compound	space group	case	theory	optical absorption coefficient at 589 nm (HSE06 bands) [per μm]	electronic dielectric constant ε_∞ (HSE06, IPA)
tetragonal LuBi2O4Br	P4/mmm	wavelength: 589	HSE06 with independent particles	0	4.99